Si in fcc Ir: grain-boundary diffusion, Σ9 (221)[11̄0] symmetric tilt by DFT-r2SCAN (remark: this method missed its lab check) → E_m of the substitutional Si–Ir vacancy pair along [11̄0] 1.32 eV, E_m of the substitutional Si–Ir vacancy pair along [114̄] 1.62 eV, Si interstitial(cy) migration barrier along [11̄0] 0.98 eV, Si interstitial(cy) migration barrier along [114̄] 3.99 eV